Computed values

Q: What does DFT (r2SCAN) give for ZrTe₄ (P4/mcc)?
A: The bulk modulus B is 29 GPa.

Q: What does DFT (r2SCAN) give for Ti₃ON (Imm2) (spin-orbit: if heavy)?
A: The line resistivity at 8 nm linewidth and 300 K (square cross-section, r2SCAN with any spin-orbit coupling correction) is 33.8 micro-ohm cm.